DFT results

We ran scalar-relativistic LDA on an isolated pair of neutral S and Tl atoms (lowest electronic state found, head-on collision, by centre-of-mass energy) (remark: not checked against measurements; lacks spin-orbit coupling, which matters here) and found that its distance of closest approach (at 1 eV) is 1.761 Å, its distance of closest approach (at 3 eV) is 1.696 Å, its distance of closest approach (at 10 eV) is 1.552 Å, its distance of closest approach (at 30 eV) is 1.348 Å and its distance of closest approach (at 100 eV) is 1.081 Å.